Simulation summary

compound	space group	system	method	density of states within about 0.4 eV of the Fermi energy [states/eV per atom]
HfNb2TiO8	Pm	N substitutional on O (site 4 of 8), sublattice concentration 1/16	SOGGA11	0.191